When AgAuLa<sub>2</sub>Mg<sub>4</sub> [#38] ((010) biaxial strain, ε<sub>∥</sub> = +3.6%, ε<sub>⊥</sub> = 0) is calculated with PET-MAD-S 1.6 (machine-learned potential), the total energy per atom referenced to zero strain is 20.26 meV atom⁻¹ and the average in-plane normal stress (+ tensile, − compressive) is 3.320 GPa.
We ran GFN1-xTB (tight binding) on laitakarite (Bi4Se3) [R-3m] (-1% biaxial strain in the (10-10) plane) and found that its total energy per atom referenced to zero strain is 1.387 meV atom⁻¹ and its average in-plane normal stress (+ tensile, − compressive) is -0.796 GPa.
When TiW2Mn [P4/nmm] (+2.4% biaxial strain in the (001) plane) is calculated with SevenNet-l3i5 (machine-learned potential), the total energy per atom referenced to zero strain is 11.85 meV atom⁻¹ and the average in-plane normal stress (+ tensile, − compressive) is 5.366 GPa.
We ran PET-OMat-S (machine-learned potential) on Ni5Ag3 [Fmmm] (-1.2% uniaxial strain along [100]) and found that its total energy per atom referenced to zero strain is 0.937 meV atom⁻¹ and its uniaxial normal stress (compression negative) is -1.906 GPa.